formula  space group  case  method  result
CsRb3Cd4O2S4  P1  on the lattice of CsRb3Cd4O2Se4  hybrid DFT (HSE06)  calculated band gap 2.6 eV
Rh4Cu2In2BC  I4/mmm  -  DFT (r2SCAN)  density of states within about 0.2 eV of the Fermi level 0.305 states/eV per atom
HfPdAg  I4mm  uniaxial [110] strain of +1%  r2SCAN+rVV10  calculated band gap 0.0 eV
CBrN  R3m  -  rVV10  elastic constant C13 2.16 GPa; elastic constant C33 104.2 GPa; elastic constant C44 2.53 GPa; Poisson's ratio (Hill average) 0.287